{"formula": "Pd2Co2N", "sg": "P4/mmm, tetragonal", "xc": "DFT (PBE)", "remark": "doubtful: the cell and its end members may not have kept one structure", "mixing energy relative to Co4N and Pd4N in the Pm-3m structure [meV per atom]": -24.80}